First-principles data

r2SCAN+rVV10 predicts that a free-standing (100) slab of antipolar orthorhombic (Pbca) ZrO2 with 6 cation layers (Miller indices refer to a 10.1 × 5.3 × 5.1 Å cell, 2 O per 27 Å² cell on each surface replaced by 2 F each) (remark: not checked against measurements) has a surface energy (mean of both faces, relative to the crystal and free HF and H2O at 0 K) of -1.03 J/m², an energy relative to the bulk monoclinic (P21/c) phase and free HF and H2O at 0 K of -267.1 meV per cation, an energy of the crystal that it was cut from relative to the bulk monoclinic (P21/c) phase of 21.0 meV per cation, an energy change from the bare film (per O replaced by 2 F, taking up HF and giving off H2O, negative if favorable) of -2.633 eV, a magnitude of the difference between its faces' vacuum levels of 0.00 eV and a change in ionisation energy from the bare film (from the bulk band edge, mean of both faces) of 0.32 eV.
one-shot HSE06 on r2SCAN+rVV10 orbitals and geometries gives a free-standing HfO2 slab (parent phase: polar orthorhombic Pca21, orientation: (111), cation layers: 5) (c-axis polarization, 45 Å² cell, 1 H2O added to each surface, 1 H⁺ relocated from the positively poled to the negatively poled surface) (remark: not checked against measurements) a surface energy (mean of both faces, relative to the crystal and free H2O at 0 K) of 0.76 J/m², an energy relative to the bulk monoclinic (P21/c) phase and free H2O at 0 K of 285.2 meV per cation, an energy of the crystal that it was cut from relative to the bulk monoclinic (P21/c) phase of 71.9 meV per cation and an energy change from the bare film (per cell, taking up H2O, negative if favorable) of -3.340 eV.